Simulation summary

hexagonal Sc5Si3(10-10) contact to cubic La2O3(110) by r2SCAN+rVV10 with HSE06 band edges (remark: this method failed a lab check: a barrier's change between two metals on one substrate) => electron barrier 0.611 eV, hole barrier 4.30 eV
orthorhombic SrCaSi(100) deposited on cubic ZrO2(110), lattice match 2 by r2SCAN+rVV10 with HSE06 band edges => valence offset (film less substrate) 3.85 eV, conduction offset (film less substrate) -0.304 eV
body-centered cubic Nb(110)/hexagonal Tm(0001) stack, lattice match 4 by r2SCAN+rVV10 => work of separation 3.15 J/m², shortest distance across 2.87 Å, contact potential 1.21 eV
monoclinic TiS3(001)/orthorhombic Ag2SO4(111) stack by r2SCAN+rVV10 => work of separation 0.520 J/m², shortest distance across 2.50 Å, interface dipole -0.516 eV
AlAs0.4375P0.5625/AlP interface, coherently strained to (110)-oriented AlAs0.4375P0.5625 by HSE06 + spin-orbit coupling => electron barrier from the first layer into the second -0.112 eV, hole barrier from the first layer into the second 0.201 eV, theoretical first layer's gap 2.07 eV, theoretical second layer's gap 2.16 eV
P63mc GaN(10-10) on Pnma SrIn2O4(101) by r2SCAN+rVV10 with HSE06 band edges => valence offset (film less substrate) 1.75 eV, conduction offset (film less substrate) 1.46 eV
hexagonal WB2(0001)/orthorhombic InGaN2(100) [wurtzite (11-20)] stack by r2SCAN+rVV10 (remark: this method failed a lab check: work of separation) => work of separation 3.74 J/m²
Fm-3m SrS(100) on F-43m LiAlGe(110), fit 2 by r2SCAN+rVV10 with HSE06 band edges => valence offset (film less substrate) -2.59 eV, conduction offset (film less substrate) 0.505 eV
tetragonal BiOCl(001) deposited on tetragonal Ca2ZnN2(001) by r2SCAN+rVV10 with HSE06 band edges => valence offset (film less substrate) -3.44 eV, conduction offset (film less substrate) -1.67 eV
cubic GaAs(100) deposited on trigonal CaZn2As2(10-11), lattice match 3 by r2SCAN+rVV10 with HSE06 band edges => valence offset (film less substrate) -0.184 eV, conduction offset (film less substrate) -0.0922 eV
cubic CuI(100) deposited on orthorhombic Al4CO4(010) by r2SCAN+rVV10 with HSE06 band edges => valence offset (film less substrate) 2.73 eV, conduction offset (film less substrate) 0.0795 eV
SiC(110) (F-43m)/chalcopyrite AgAlTe2(101) stack, lattice match 2 by r2SCAN+rVV10 => work of separation 1.10 J/m², shortest distance across 2.00 Å, interface dipole -0.164 eV
bilayer with AlOCl on top of BiTeCl by HSE06 with r2SCAN's spin-orbit shift => theoretical lower sheet's gap 1.54 eV, theoretical upper sheet's gap 7.51 eV
R-3c Zr3O(11-23) on F-43m ZnTe(100) by r2SCAN+rVV10 => shortest distance across 2.68 Å, interface dipole 0.0865 eV
Al2CaO4 in P2_1/m by an optimally tuned hybrid => theoretical band gap 8.42 eV
GaGeSe in R-3m by HSE06 with spin-orbit coupling where it matters, at 300 K => density-of-states mass of the electrons in HSE06 0.12 mₑ
Fe2P-type Pd2Si(11-21)/trigonal Ag2F(01-11) stack by r2SCAN+rVV10 => work of separation 1.80 J/m², shortest distance across 1.71 Å, contact potential 0.333 eV
hexagonal C(0001)/cubic PbTe(100) stack by r2SCAN+rVV10 => shortest distance across 3.43 Å, interface dipole -0.262 eV
Nb3Hf on amorphous Al2O3 by r²SCAN (remark: a learned potential made the glass; this method failed a lab check: effective work function on HfO₂) => effective work function 3.83 eV
Os3Pt on an a-SiO2 substrate by r²SCAN (remark: a learned potential made the glass) => effective work function 4.74 eV, work function of the parted electrode 5.04 eV, unrelaxed work of separation 0.553 J/m²
half-Heusler NbFeSb(110) deposited on trigonal SrMg2Bi2(0001) by r2SCAN+rVV10 with HSE06 band edges => valence offset (film less substrate) -0.549 eV, conduction offset (film less substrate) 0.142 eV
In2Nb2O7 in P1 by r²SCAN => net moment 0.00 μB/atom
P4/mmm PdHg(111) on F-43m CdSe(110) by r2SCAN+rVV10 with HSE06 band edges (remark: this method failed a lab check: a barrier's change between two metals on one substrate) => electron barrier 0.260 eV, hole barrier 1.13 eV
I41md TaP(101) on Fm-3m SnF3(100) by r2SCAN+rVV10 => shortest distance across 1.96 Å, interface dipole -0.826 eV